Simulation summary

At the Boltzmann equation in r2SCAN+rVV10 level, Ag2HgSnTe4 (space group I-42m) shows a share of the lattice thermal conductivity that is tunnelling between modes at 300 K by the Boltzmann equation in r2SCAN of 11.73 % and a mean width of the phonons, as a share of their frequency, at 300 K by the Boltzmann equation in r2SCAN of 6.33 %.
At the Boltzmann equation in r2SCAN level, Ti3Sn7O20 (space group Cmmm) shows a share of the lattice thermal conductivity that is tunnelling between modes at 300 K by the Boltzmann equation in r2SCAN of 5.15 %, a ratio of the best direction's lattice thermal conductivity to the worst's at 300 K by the Boltzmann equation in r2SCAN of 1.28, a lattice thermal conductivity in its worst direction at 300 K by the Boltzmann equation in r2SCAN of 14.57 W/(m K), a mean width of the phonons, as a share of their frequency, at 300 K by the Boltzmann equation in r2SCAN of 1.45 % and a mean lattice thermal conductivity in r2SCAN at 300 K of 16.2 W/(m K).
According to Boltzmann equation in r2SCAN+rVV10, CuGaTeS (space group Cc) has a share of the lattice thermal conductivity that is tunnelling between modes at 300 K by the Boltzmann equation in r2SCAN of 1.00 %, a ratio of the best direction's lattice thermal conductivity to the worst's at 300 K by the Boltzmann equation in r2SCAN of 1.27, a lattice thermal conductivity in its worst direction at 300 K by the Boltzmann equation in r2SCAN of 7.80 W/(m K), a mean width of the phonons, as a share of their frequency, at 300 K by the Boltzmann equation in r2SCAN of 1.70 % and a mean lattice thermal conductivity at 300 K by the Boltzmann equation in r2SCAN of 8.83 W/(m K).
At the Boltzmann equation in r2SCAN level, Cd3BeS4 (space group I-42m) shows a share of the lattice thermal conductivity that is tunnelling between modes at 300 K by the Boltzmann equation in r2SCAN of 1.41 %, a ratio of the lattice thermal conductivity in r2SCAN at 300 K in the best direction to that in the worst of 1.14, a lattice thermal conductivity in r2SCAN at 300 K in the worst direction of 5.90 W/(m K), a mean width of the phonons, as a share of their frequency, in r2SCAN at 300 K of 1.3 % and a mean lattice thermal conductivity at 300 K by the Boltzmann equation in r2SCAN of 6.44 W/(m K).